First-principles data

crystal  system  theory  Pd–N(NH3) distance [Å]
aqueous [Pd(NH3)4]²⁺  square planar, singlet  B3LYP-D4/C-PCM with no outer waters  2.065